Computed values

With DD-PBE0 on HSE06 geometries, we obtain for substitutional lithium on the zinc site in InGaZnO4 (indium gallium zinc oxide) (P2/m) (Ga and Zn ordered in rows, charge +1, spin 1, about C1 symmetry, nucleus: Ga with 5 O at 1.85 to 2.10 Å, 1.98 Å from the atom with the most spin, mean of 2 alike) (remark: the isotropic part lacks core polarization) a ⁶⁹Ga isotropic hyperfine coupling of -31.9 MHz and a dipolar hyperfine coupling T(⁶⁹Ga) (A∥ = A_iso + 2T) of -0.50 MHz. Calculations on Sb on Ga's site in wurtzite GaN (P63mc) (charge +1, spin 1/2, about C3v symmetry, nucleus: Ga with 4 N at 1.93 to 1.97 Å, 5.16 Å from the atom with the most spin, mean of 3 alike) with PBEsol on HSE06 geometries (remark: the isotropic part lacks core polarization) yield a ⁶⁹Ga isotropic hyperfine coupling of 9.39 MHz and a dipolar hyperfine coupling T(⁶⁹Ga) (A∥ = A_iso + 2T) of 2.27 MHz. With r²SCAN on HSE06 geometries, we obtain for a gallium-on-arsenic antisite defect in zinc-blende AsGa (charge +1, spin 3/2, about Td symmetry, nucleus: Ga with 4 As at 2.45 to 2.47 Å, 6.21 Å from the atom with the most spin, mean of 12 alike) (remark: the ground state is unsure; the isotropic part lacks core polarization; in a test radical the isotropic part was over 25% off the all-electron value) a ⁶⁹Ga isotropic hyperfine coupling of 9.53 MHz and a dipolar hyperfine coupling T(⁶⁹Ga) (A∥ = A_iso + 2T) of 2.26 MHz. With PBEsol on HSE06 geometries, we obtain for the carbon-nitrogen pair (C_O–N_O) in monoclinic Ga2O3 (charge 0, spin 1/2, on the O site with 3 Ga at a mean 1.87 Å and the O site with 3 Ga at a mean 1.87 Å, about Cs symmetry, nucleus: Ga with 3 O at 1.83 to 1.86 Å and 1 C at 2.05 Å, 2.05 Å from the atom with the most spin, mean of 2 alike) (remark: this charge is never the stable one; the isotropic part lacks core polarization) a ⁶⁹Ga isotropic hyperfine coupling of 397 MHz and a dipolar hyperfine coupling T(⁶⁹Ga) (A∥ = A_iso + 2T) of 32.3 MHz.